[PET-OMat-S (machine-learned potential)] Sn₅Pb₃Se₈ (No. 8) (remark: doubtful: it includes the strain energy of another functional's geometry): energy relative to the composition-weighted average of SnSe and PbSe in their Pnma forms = 17.73 meV per atom